Simulation summary

HISS+SOC gives the (100) surface of ZrAu3 (Pmmn) (9.6 Å film) a work function φ of 4.80 eV. HSE06 gives the (0001) surface of Pt2NiCu9 (P-3m1) (18.8 Å film) a work function φ of 4.84 eV. SOGGA gives YCoGa (10$\bar{1}$0) (#189) (6.0 Å film) a work function φ of 3.19 eV. r²SCAN+rVV10 predicts that the (100) surface of Y2Cr2CSi2 (C2/m) (12.8 Å film) (remark: doubtful) has a work function φ of 3.78 eV. HLE17 predicts that a (100) film of Mg$_{6}$AuGa (about 7 Å thick ({110} on the underlying tetragonal axes)) has a work function φ of 4.28 eV. BLYP predicts that a (110) film of YScCu (about 12 Å thick (on the ordered crystal's own axes), with Ag for the outermost Cu) has a work function φ of 2.29 eV. r²SCAN gives Ti$_{2}$NiAu (110) (#99) (8.9 Å film) a work function φ of 4.42 eV. r²SCAN gives CrMn$_{2}$Co (110) (#123) (4.0 Å film) (remark: doubtful) a work function φ of 4.53 eV. optPBE-vdW gives a (100) film of K$_{2}$PdS$_{2}$ (about 9 Å thick, with Rb for the outermost K) a work function φ of 2.69 eV. r²SCAN+rVV10 predicts that the (11-20) surface of V3CoNi2Si3 (P3m1) (5.6 Å film) has a work function φ of 4.54 eV. HSE06 gives CaZnGe (10$\bar{1}$0) (#189) (17.9 Å film) a work function φ of 2.80 eV. BLYP predicts that a (101) film of MgZr$_{2}$Au$_{3}$ (about 12 Å thick ({301} on the underlying tetragonal axes)) has a work function φ of 3.68 eV. optB86b-vdW predicts that Au$_{6}$CuSn$_{12}$ (10$\bar{1}$1) (#148) (7.7 Å film) has a work function φ of 4.32 eV. LDA predicts that CoNi (11$\bar{2}$0) (#187) (7.3 Å film) has a work function φ of 4.41 eV. GGA-PBEsol gives CoPt$_{5}$Cu$_{4}$ (101) (#123) (10.8 Å film) (remark: doubtful: the cells may differ in a second way, such as a distortion that only some of them made, so their differences needn't come from the stated change) a work function φ of 5.14 eV. HSE06 predicts that the (10-10) surface of NiCu5 (P-3m1) (6.5 Å film) (remark: doubtful) has a work function φ of 4.31 eV.